{"compound": "amorphous InGaZnO4", "system": "O atom (bonded to 2 In and 2 Zn; 3.42 Å from the defect) at an O vacancy holding one H (charge +1; as H on metal; the missing O was bonded to 2 In and 1 Ga; nearest metals Ga at 1.9 Å, In at 2.1 Å, In at 2.7 Å, In at 3.5 Å and In at 3.6 Å)", "method": "r²SCAN", "remark": "not checked against measurements; a learned potential made the glass; without the cell's charged background, about 0.2 eV higher per unit of positive charge; with the core hole its sign may differ", "initial-state O 1s binding-energy shift (relative to its element's mean in the defect-free film) [eV]": 0.54, "initial-state O 1s binding-energy shift (relative to the same atom without the defect) [eV]": 0.14}
{"compound": "α-cristobalite SiO2(101) with 4.9 NH2 per nm²", "system": "etch step (*O)3Si(NH2) + HF(g) + NH3(g) → (*O)2SiF(NH2) + *OH + NH3(g) (HF breaking the Si-O back bond, with NH3 as the proton's relay), simulation cell of 1.63 nm²", "method": "rev-vdW-DF2//r2SCAN+rVV10", "remark": "r2SCAN+rVV10 missed its lab check on barriers; a better way to the gas may need less; the surface is metastable, as it has a lower form", "overall barrier (largest rise from any state to a later one, desorption included) [eV]": 1.39}